DFT results

Q: What does AM05 give for Pt10AuAlP2 (space group Pmmm) (+2.25% biaxial strain in the (001) plane, other dimensions held) (remark: doubtful)?
A: The mean density of states in a window of roughly ±0.4 eV centred on EF is 0.471 states/eV per atom.

Q: What does LDA give for filled skutterudite LaFe4P12 (+0.75% biaxial strain in the (001) plane) (remark: doubtful)?
A: The mean density of states in a window of roughly ±0.4 eV centred on EF is 0.286 states/eV per atom.

Task: estimate the LDA result for Hf6C5 (space group C2/m) (+2.4% biaxial strain in the (001) plane, other dimensions held).
Answer: mean density of states in a window of roughly ±0.4 eV centred on EF 0.243 states/eV per atom, E_strain 24.98 meV/atom and average in-plane stress (σxx + σyy)/2 (tensile > 0) 11.99 GPa

Task: estimate the LAK result for HfW3C2 (space group P63/mmc) (-1% biaxial strain in the (0001) plane).
Answer: mean density of states in a window of roughly ±0.4 eV centred on EF 0.637 states/eV per atom

Q: What does r2SCAN give for ordered Zr0.25Ti0.75Si2 (space group Cm)?
A: The mean density of states in a window of roughly ±0.4 eV centred on EF is 0.251 states/eV per atom.

Q: What does rSCAN give for TiV3O8 (space group P2/m)?
A: The mean density of states in a window of roughly ±0.4 eV centred on EF is 0.403 states/eV per atom, the spin polarization near the Fermi level is 99.56 % and the maximum local spin moment is 1.301 μ_B.

Task: estimate the LDA result for Sr4Bi3 (space group I-43d) (remark: doubtful: the average over energy may be far from the value at the Fermi level itself, and can even change the other way).
Answer: mean density of states in a window of roughly ±0.4 eV centred on EF 0.530 states/eV per atom

Q: What does PBE give for Ti3O (space group P312)?
A: The mean density of states in a window of roughly ±0.4 eV centred on EF is 0.622 states/eV per atom.

Task: estimate the PBEsol result for Ba3IrMn2O9 (space group R3m) (-4.5% biaxial strain in the (0001) plane) (remark: doubtful).
Answer: mean density of states in a window of roughly ±0.4 eV centred on EF 0.305 states/eV per atom and spin polarization near the Fermi level -37.16 %

Q: What does r2SCAN give for PtSSe (space group P1)?
A: The mean density of states in a window of roughly ±0.4 eV centred on EF is 0.146 states/eV per atom.

Task: estimate the r2SCAN result for WMo2N3 (space group C2/m).
Answer: mean density of states in a window of roughly ±0.4 eV centred on EF 0.434 states/eV per atom

Q: What does LDA give for L10 PtMn?
A: The mean density of states in a window of roughly ±0.4 eV centred on EF is 0.668 states/eV per atom and the maximum local spin moment is 3.417 μ_B.
In the lab, it shows an ordered moment of 4.3 μB (tetragonal, for Mn, 290 K).

Task: estimate the GFN1-xTB (tight binding) result for GaB5N5As (space group P3m1).
Answer: mean density of states in a window of roughly ±0.4 eV centred on EF 0.346 states/eV per atom

Task: estimate the r2SCAN result for Ta2Mo4CN5 (space group P3m1) (-2% biaxial strain in the (0001) plane).
Answer: mean density of states in a window of roughly ±0.4 eV centred on EF 0.360 states/eV per atom

Q: What does revTPSS give for AlB2Sb2P (space group P3m1)?
A: The mean density of states in a window of roughly ±0.4 eV centred on EF is 0.221 states/eV per atom.

Task: estimate the LDA result for ordered VS1.5Se0.5 (space group P-6m2) (P-6m2 order with 15% unlike pairs).
Answer: mean density of states in a window of roughly ±0.4 eV centred on EF 0.665 states/eV per atom, spin polarization near the Fermi level -9.19 % and maximum local spin moment 0.604 μ_B